First-principles data

Calculations on orthorhombic SrPdO3 (strontium palladium oxide) (Pnma) with r²SCAN yield a formation energy of -1.65 eV/atom. Calculations on hexagonal HfKN5Sc2Ta (P63/mmc) with r2SCAN+rVV10 yield a formation energy of -1.78 eV/atom.